Calculated properties

With DFT-r2SCAN, we obtain for CaYSe2F (space group P4/nmm, tetragonal) a K/G of 4.16, a speed of longitudinal sound waves of 4.31 km/s, a transverse speed of sound of 1.84 km/s, an average acoustic velocity of 2.08 km/s, a ΘD of 218 K and a glass limit of κ_lat of 0.55 W/mK.
Calculations on Ta3Co5B2 (space group P4/mbm, tetragonal) with DFT-r2SCAN (remark: metallic, and in good metals electrons carry most of the heat) yield a K/G of 1.86, a speed of longitudinal sound waves of 6.00 km/s, a transverse speed of sound of 3.36 km/s, an average acoustic velocity of 3.74 km/s, a ΘD of 493 K and a glass limit of κ_lat of 1.4 W/mK.
With DFT-r2SCAN, we obtain for Ba2Pd6BSb (space group R-3m, rhombohedral) (remark: metallic, and in good metals electrons carry most of the heat) a K/G of 3.13, a speed of longitudinal sound waves of 3.87 km/s, a transverse speed of sound of 1.83 km/s, an average acoustic velocity of 2.06 km/s, a ΘD of 224 K and a glass limit of κ_lat of 0.56 W/mK.
Calculations on AuTe2S (space group P-1, triclinic) with r2SCAN+rVV10 (remark: metallic, and in good metals electrons carry most of the heat) yield a K/G of 2.10, a speed of longitudinal sound waves of 2.03 km/s, a transverse speed of sound of 1.09 km/s, an average acoustic velocity of 1.22 km/s, a ΘD of 122 K and a glass limit of κ_lat of 0.26 W/mK.
With DFT-r2SCAN, we obtain for CuAu6Zn (space group P4/mmm, tetragonal) (remark: metallic, and in good metals electrons carry most of the heat) a K/G of 7.41, a speed of longitudinal sound waves of 3.29 km/s, a transverse speed of sound of 1.11 km/s, an average acoustic velocity of 1.26 km/s, a ΘD of 148 K and a glass limit of κ_lat of 0.48 W/mK.
Calculations on Sc2CuGa3 (space group Pmm2, orthorhombic) with DFT-r2SCAN (remark: metallic, and in good metals electrons carry most of the heat) yield a K/G of 1.46, a speed of longitudinal sound waves of 5.57 km/s, a transverse speed of sound of 3.33 km/s, an average acoustic velocity of 3.69 km/s, a ΘD of 427 K and a glass limit of κ_lat of 1.0 W/mK.
Calculations on PdIrF6 (space group P-31c) with DFT-r2SCAN yield a K/G of 2.28, a speed of longitudinal sound waves of 3.51 km/s, a transverse speed of sound of 1.84 km/s, an average acoustic velocity of 2.06 km/s, a ΘD of 262 K and a glass limit of κ_lat of 0.73 W/mK.
Calculations on CaSe2 (space group C2/c) with r2SCAN+rVV10 yield a K/G of 2.07, a speed of longitudinal sound waves of 4.19 km/s, a transverse speed of sound of 2.27 km/s, an average acoustic velocity of 2.53 km/s, a ΘD of 256 K and a glass limit of κ_lat of 0.56 W/mK.
With DFT-r2SCAN, we obtain for Be2SeS (space group P-4m2) a K/G of 1.40, a speed of longitudinal sound waves of 7.12 km/s, a transverse speed of sound of 4.31 km/s, an average acoustic velocity of 4.76 km/s, a ΘD of 565 K and a glass limit of κ_lat of 1.4 W/mK.
With DFT-r2SCAN, we obtain for Ca4MgS5 (space group Immm) a K/G of 1.46, a speed of longitudinal sound waves of 6.86 km/s, a transverse speed of sound of 4.10 km/s, an average acoustic velocity of 4.54 km/s, a ΘD of 482 K and a glass limit of κ_lat of 1.1 W/mK.
Calculations on MnTaO4 (space group P-1, triclinic) with r2SCAN+U yield a K/G of 2.18, a speed of longitudinal sound waves of 6.17 km/s, a transverse speed of sound of 3.29 km/s, an average acoustic velocity of 3.68 km/s, a ΘD of 491 K and a glass limit of κ_lat of 1.4 W/mK.
Calculations on ScTaFeRu (space group P4mm, tetragonal) with DFT-r2SCAN (remark: metallic, and in good metals electrons carry most of the heat) yield a K/G of 1.82, a speed of longitudinal sound waves of 5.41 km/s, a transverse speed of sound of 3.04 km/s, an average acoustic velocity of 3.39 km/s, a ΘD of 405 K and a glass limit of κ_lat of 1.0 W/mK.